Calculated properties

monoclinic KMnS2 in C2/c, no. 15, start: r²SCAN
functional: G0W0@r2SCAN
fundamental gap from single-shot GW on top of r²SCAN: 1.80 eV
G0W0/r2SCAN lowest spin-allowed direct bandgap: 1.80 eV
spin splitting of the conduction band edge (r2SCAN+G0W0): 0.00 eV
VBM spin splitting from G0W0 with an r2SCAN starting point: 0.00 eV

tetragonal LiNiVO4 in P4_122, no. 91, start: r²SCAN
functional: G0W0@r2SCAN
fundamental gap from single-shot GW on top of r²SCAN: 3.29 eV
G0W0/r2SCAN lowest spin-allowed direct bandgap: 3.32 eV
spin splitting of the conduction band edge (r2SCAN+G0W0): 0.31 eV
VBM spin splitting from G0W0 with an r2SCAN starting point: 0.04 eV

hexagonal VS in P6_3/mmc, no. 194, start: r²SCAN
functional: G0W0@r2SCAN
fundamental gap from single-shot GW on top of r²SCAN: 1.59 eV
G0W0/r2SCAN lowest spin-allowed direct bandgap: 1.64 eV
spin splitting of the conduction band edge (r2SCAN+G0W0): 0.00 eV
VBM spin splitting from G0W0 with an r2SCAN starting point: 0.00 eV

triclinic Cr2O2(TeO3) in P-1, no. 2, start: r²SCAN
functional: G0W0@r2SCAN
fundamental gap from single-shot GW on top of r²SCAN: 2.38 eV
G0W0/r2SCAN lowest spin-allowed direct bandgap: 2.53 eV
spin splitting of the conduction band edge (r2SCAN+G0W0): 0.00 eV
VBM spin splitting from G0W0 with an r2SCAN starting point: 0.00 eV

orthorhombic NiTeO3 in Pnma, no. 62, start: r²SCAN
functional: G0W0@r2SCAN
fundamental gap from single-shot GW on top of r²SCAN: 3.86 eV
G0W0/r2SCAN lowest spin-allowed direct bandgap: 3.87 eV
spin splitting of the conduction band edge (r2SCAN+G0W0): 0.00 eV
VBM spin splitting from G0W0 with an r2SCAN starting point: 0.00 eV

IrB6O12 in R-3, start: r²SCAN
functional: G0W0@r2SCAN
fundamental gap from single-shot GW on top of r²SCAN: 2.64 eV
G0W0/r2SCAN lowest spin-allowed direct bandgap: 2.64 eV
spin splitting of the conduction band edge (r2SCAN+G0W0): 0.00 eV
VBM spin splitting from G0W0 with an r2SCAN starting point: 0.00 eV